[r²SCAN] HgCd2Se3 (Cc, #9), +0.75% isotropic strain within the (001) plane: longest Hg–neighbour distance in the first coordination sphere = 2.689 Å, strain component in the direction normal to (001) = -0.681 %
[r²SCAN] CdHg4Se2Te3 (Imm2, #44), -0.5% isotropic strain within the (010) plane: longest Hg–neighbour distance in the first coordination sphere = 2.831 Å, strain component in the direction normal to (010) = 0.484 %
[r²SCAN] Hg4MgSTe4 (Imm2, #44), uniaxially strained by -3% along [001]: longest Hg–neighbour distance in the first coordination sphere = 2.842 Å, average lateral strain = 1.181 %
[r²SCAN+D3(BJ)] Hg3As2I2 (C2/m), at 1 GPa: longest Hg–neighbour distance in the first coordination sphere = 3.077 Å, dilatation ΔV/V = -3.675 %
[HSE06] ZnHgCd2Se3S (Pmm2, #25), +1.2% isotropic strain within the (001) plane: longest Hg–neighbour distance in the first coordination sphere = 2.670 Å, strain component in the direction normal to (001) = -1.611 %
[r²SCAN] ZnHg3Te4 (Amm2, #38), P = 2 GPa: longest Hg–neighbour distance in the first coordination sphere = 2.806 Å, dilatation ΔV/V = -4.360 %
[HSE06] HgZn2AsI3 (Pm, #6), +0.8% isotropic strain within the (010) plane: longest Hg–neighbour distance in the first coordination sphere = 2.510 Å, strain component in the direction normal to (010) = -0.245 %
[r²SCAN] MgHg4SeTe4 (Imm2), at 4 GPa: longest Hg–neighbour distance in the first coordination sphere = 2.772 Å, dilatation ΔV/V = -7.749 %